## an SnS-type monolayer of GeSe, at -2% strain along the armchair axis with the other axis held, uniform polarization reversal at fixed lattice
HSE06 on r2SCAN+rVV10 geometries results
remark: not checked against measurements; not at this method's own saddle
ferroelectric switching barrier: 303.81 meV per 4-atom cell

## (dimethylamino)silane on clean Co(0001), coverage 1.19 per nm², intact
r2SCAN+rVV10 results
remark: partly dissociated, with a bond stretched by over 18%; at best metastable, as a reacted form is lower in r2SCAN+rVV10
deformation energy of the surface: 0.15 eV
adsorbate deformation energy: 2.02 eV
interaction energy between the distorted adsorbate and distorted surface: -4.75 eV
E_ads,nl (nonlocal dispersion part of the adsorption energy): -0.57 eV